{"formula": "Ta3Nb6Mo", "sg": "P21/m", "xc": "r2SCAN meta-GGA", "V/N [Å3/atom]": 17.8}
{"formula": "LiCaAs", "sg": "P-62m", "xc": "r2SCAN meta-GGA", "V/N [Å3/atom]": 20.9}
{"formula": "Sb4Se3S3", "sg": "P21/m", "xc": "r2SCAN+rVV10", "V/N [Å3/atom]": 26.4}
{"formula": "V3AsO8", "sg": "P-421m", "xc": "r2SCAN+U", "V/N [Å3/atom]": 9.7}
{"formula": "CaYTi2O6", "sg": "P21", "xc": "r2SCAN+U", "V/N [Å3/atom]": 11.4}
{"formula": "CuCF6", "sg": "P21", "xc": "r2SCAN+rVV10", "V/N [Å3/atom]": 12.2}
{"formula": "Na2HfS3", "sg": "Fddd", "xc": "r2SCANh", "V/N [Å3/atom]": 20.5}
{"formula": "NiPd2Zn", "sg": "Fm-3m", "xc": "r2SCAN meta-GGA", "V/N [Å3/atom]": 13.4}
{"formula": "ZrTa2Ge3", "sg": "P-1", "case": "no spin", "xc": "r2SCAN meta-GGA", "V/N [Å3/atom]": 17.6}
{"formula": "Cs4BiB3N6", "sg": "Im-3m", "xc": "r2SCAN meta-GGA", "V/N [Å3/atom]": 20.1}
{"formula": "K2Na3B3", "sg": "P4/mmm", "case": "without spin polarization", "xc": "r2SCAN meta-GGA", "V/N [Å3/atom]": 32.9}
{"formula": "SiSb4", "sg": "R-3", "xc": "r2SCAN+rVV10", "V/N [Å3/atom]": 28.6}
{"formula": "Mn4Pd2Cu2N", "sg": "I4/mmm", "xc": "r2SCAN meta-GGA", "V/N [Å3/atom]": 12.9}
{"formula": "CeMnSe3", "sg": "Pnma", "xc": "r2SCAN meta-GGA", "V/N [Å3/atom]": 23.6}
{"formula": "Cu4TaO4", "sg": "P2/c", "xc": "r2SCAN meta-GGA", "V/N [Å3/atom]": 12.8}
{"formula": "BaSiBi2", "sg": "P4/mmm", "xc": "r2SCAN meta-GGA", "V/N [Å3/atom]": 33.8}
{"formula": "VFe2Ir", "sg": "F-43m", "xc": "r2SCAN meta-GGA", "V/N [Å3/atom]": 12.9}
{"formula": "Zn3O2Te", "sg": "P1", "xc": "r2SCAN+rVV10", "V/N [Å3/atom]": 17.4}
{"formula": "CaScSi3O8(OH)", "sg": "P-1", "xc": "r2SCAN meta-GGA", "V/N [Å3/atom]": 11.5}
{"formula": "CuSc3O6", "sg": "P-1", "xc": "r2SCAN meta-GGA", "V/N [Å3/atom]": 10.8}
{"formula": "BiFe2AsO6", "sg": "Cmc21", "xc": "r2SCAN+U", "V/N [Å3/atom]": 13.4}
{"formula": "SiAs2S5", "sg": "P2/c", "xc": "r2SCAN+rVV10", "V/N [Å3/atom]": 26.2}
{"formula": "MoC", "sg": "Amm2", "xc": "r2SCAN meta-GGA", "V/N [Å3/atom]": 10.3}
{"formula": "SrBr2F8", "sg": "I-4", "xc": "r2SCAN+rVV10", "V/N [Å3/atom]": 15.2}
{"formula": "AuF4", "sg": "Fdd2", "xc": "r2SCAN+rVV10", "V/N [Å3/atom]": 13.3}
{"formula": "Y2GeAs3", "sg": "P-3m1", "xc": "r2SCAN meta-GGA", "V/N [Å3/atom]": 23.4}
{"formula": "K8SrCaW4ReO20(AsO4)", "sg": "P1", "xc": "HSE06 hybrid DFT", "V/N [Å3/atom]": 19.4}
{"formula": "TiIn2Sn", "sg": "Pbam", "xc": "r2SCAN meta-GGA", "V/N [Å3/atom]": 22.5}
{"formula": "CaAgCu2Co2Ge2O12", "sg": "Pnnn", "xc": "r2SCAN meta-GGA", "V/N [Å3/atom]": 9.4}
{"formula": "TiFe3Co4", "sg": "P4/mmm", "xc": "r2SCAN meta-GGA", "V/N [Å3/atom]": 11.9}
{"formula": "MoGeBi", "sg": "Pm", "xc": "r2SCAN+rVV10", "V/N [Å3/atom]": 22.4}
{"formula": "ZnNiSb2S5", "sg": "P3m1", "xc": "r2SCAN+rVV10", "V/N [Å3/atom]": 21.3}